{"formula": "Au2ZnGeS4", "sg": "I-42m", "xc": "PET-MAD-S 1.6 (machine-learned potential)", "lowest zone-centre optic mode frequency (negative when imaginary) [cm⁻¹]": -56.96}
{"formula": "HfSiO4", "sg": "Cmmm", "xc": "SevenNet-l3i5+D3(BJ) (machine-learned potential)", "lowest zone-centre optic mode frequency (negative when imaginary) [cm⁻¹]": 151.9}
{"formula": "lanthanum ruthenium silicide LaRu3Si2", "sg": "P6/mmm", "case": "+1.5% uniaxial deformation along [0001]", "xc": "MACE-MPA-0 (machine-learned potential)", "lowest zone-centre optic mode frequency (negative when imaginary) [cm⁻¹]": 59.33}
{"formula": "Ge3Si", "sg": "P-4m2", "case": "-0.75% uniaxial strain along [100]", "xc": "PBE", "lowest zone-centre optic mode frequency (negative when imaginary) [cm⁻¹]": 85.45}
{"formula": "2H-SiGe", "case": "-2.25% uniaxial deformation along [1-100]", "xc": "PET-MAD-S 1.6 (machine-learned potential)", "lowest zone-centre optic mode frequency (negative when imaginary) [cm⁻¹]": 82.04}
{"formula": "ThCr2Si2-type YIr2Si2", "case": "at p = 9 GPa", "xc": "PBE", "lowest zone-centre optic mode frequency (negative when imaginary) [cm⁻¹]": 113.8}
{"formula": "CsSnClI2", "sg": "Pmmm", "xc": "PBE", "lowest zone-centre optic mode frequency (negative when imaginary) [cm⁻¹]": -79.26}
{"formula": "Heusler VFe2Al", "case": "+1% equibiaxial strain in (110)", "xc": "WC", "lowest zone-centre optic mode frequency (negative when imaginary) [cm⁻¹]": 216.6}
{"formula": "HfMo2N3", "sg": "P63/mmc", "xc": "SevenNet-l3i5 (machine-learned potential)", "lowest zone-centre optic mode frequency (negative when imaginary) [cm⁻¹]": 43.98}
{"formula": "SrTi2SnS6", "sg": "P4/mmm", "xc": "PET-OMAD-S (machine-learned potential)", "lowest zone-centre optic mode frequency (negative when imaginary) [cm⁻¹]": -142.3}
{"formula": "magnesium scandium carbide MgSc2C2", "sg": "P-6m2", "case": "+1% equibiaxial strain in (0001)", "xc": "PBE", "lowest zone-centre optic mode frequency (negative when imaginary) [cm⁻¹]": 99.56}
{"formula": "CdZnSeTe", "sg": "P3m1", "case": "+2.4% uniaxial strain along [11-20]", "xc": "PBEsol", "lowest zone-centre optic mode frequency (negative when imaginary) [cm⁻¹]": 33.02}
{"formula": "magnesium zinc oxide MgZnO2", "sg": "R-3m", "case": "+0.75% equibiaxial strain in (0001)", "xc": "rigid-ion Morse (force field)", "lowest zone-centre optic mode frequency (negative when imaginary) [cm⁻¹]": 190.1}
{"formula": "L10 FeNi", "sg": "P4/mmm", "xc": "SevenNet-l3i5 (machine-learned potential)", "lowest zone-centre optic mode frequency (negative when imaginary) [cm⁻¹]": 186.7}
{"formula": "FeCoPdMn intermetallic", "sg": "Pmmm", "xc": "SevenNet-l3i5 (machine-learned potential)", "remark": "doubtful: it relaxed to a cell whose proportions differ from the given one's by over 8%", "lowest zone-centre optic mode frequency (negative when imaginary) [cm⁻¹]": -83.93}
{"formula": "Zn2PI", "sg": "P3m1", "xc": "LDA", "lowest zone-centre optic mode frequency (negative when imaginary) [cm⁻¹]": 38.48}
{"formula": "cerium cobalt tin germanide CeCo2SnGe", "sg": "I4mm", "xc": "PET-OMat-S (machine-learned potential)", "lowest zone-centre optic mode frequency (negative when imaginary) [cm⁻¹]": 92.94}
{"formula": "Co7FeNi8 intermetallic", "sg": "Fmmm", "xc": "MEAM (force field)", "lowest zone-centre optic mode frequency (negative when imaginary) [cm⁻¹]": 137.4}
{"formula": "cuprite Cu2O", "case": "+1.5% uniaxial deformation along [111]", "xc": "rigid-ion Morse (force field)", "lowest zone-centre optic mode frequency (negative when imaginary) [cm⁻¹]": -29.93}
{"formula": "Cu3Al intermetallic", "sg": "P4/mmm", "xc": "PBE", "lowest zone-centre optic mode frequency (negative when imaginary) [cm⁻¹]": 148.0}
{"formula": "AuCuSn2 intermetallic", "sg": "R-3", "xc": "PW91", "lowest zone-centre optic mode frequency (negative when imaginary) [cm⁻¹]": 45.21}
{"formula": "BiScO3", "sg": "Pm-3m", "case": "at 5 GPa", "xc": "r2SCAN", "lowest zone-centre optic mode frequency (negative when imaginary) [cm⁻¹]": -242.5, "mean high-frequency relative permittivity": 9.193, "mean long-wavelength refractive index": 3.032, "extraordinary minus ordinary refractive index": 0.000}
{"formula": "Co4GeSi3", "sg": "R3", "xc": "SevenNet-0 (machine-learned potential)", "lowest zone-centre optic mode frequency (negative when imaginary) [cm⁻¹]": 149.4}
{"formula": "barium strontium titanium oxide BaSrTi2O6", "sg": "Cm", "case": "(001)-plane biaxial strain: +2%, cell clamped out of plane", "xc": "PBEsol", "lowest zone-centre optic mode frequency (negative when imaginary) [cm⁻¹]": 74.45}
{"formula": "wurtzite CdS", "sg": "P63mc", "case": "+1% uniaxial deformation along [11-20]", "xc": "MACE-MPA-0+D3(BJ) (machine-learned potential)", "lowest zone-centre optic mode frequency (negative when imaginary) [cm⁻¹]": 33.00}
{"formula": "erbium thallium selenide ErTlSe2", "sg": "R-3m", "xc": "PET-OMat-S (machine-learned potential)", "lowest zone-centre optic mode frequency (negative when imaginary) [cm⁻¹]": 37.64}
{"formula": "YNbO2S2", "sg": "P-4m2", "xc": "PBE", "lowest zone-centre optic mode frequency (negative when imaginary) [cm⁻¹]": -171.8}
{"formula": "indium gallium aluminum arsenide In2GaAlAs4", "sg": "P-4m2", "case": "in the unit cell of In2GaAlSb4", "xc": "r2SCAN", "lowest zone-centre optic mode frequency (negative when imaginary) [cm⁻¹]": 46.27}
{"formula": "SiTeH2", "sg": "P4/mmm", "xc": "rev-vdW-DF2", "lowest zone-centre optic mode frequency (negative when imaginary) [cm⁻¹]": 39.39}
{"formula": "Ni2Ag3Al3 intermetallic", "sg": "P4mm", "xc": "MACE-MPA-0 (machine-learned potential)", "lowest zone-centre optic mode frequency (negative when imaginary) [cm⁻¹]": 70.87}
{"formula": "mercury oxide Hg2O", "sg": "Pn-3m", "case": "in the unit cell of Ag2O", "xc": "WC", "lowest zone-centre optic mode frequency (negative when imaginary) [cm⁻¹]": -139.4}
{"formula": "TiSi2C3", "sg": "P3m1", "xc": "PET-OMat-S (machine-learned potential)", "lowest zone-centre optic mode frequency (negative when imaginary) [cm⁻¹]": 123.1}